Simulation summary

DFT (r2SCAN) predicts that the (100) RhCuAl$_4$ surface [I422, No. 97] (film 12.1 angstroms in thickness) (remark: doubtful: it includes the strain energy of another functional's geometry) has an E$_{surf}$ of 1.6 J m-2.
CHGNet 0.3.0 (machine-learned potential) predicts that the (100) surface of beta-Ga2O3 [C2/m] (6.0 Å film) has an E$_{surf}$ of 0.2 J m-2.